Simulation summary

We ran r2SCAN+rVV10 on triclinic ReSeS (space group #2) and found that its enthalpy of formation is -0.57 eV per atom.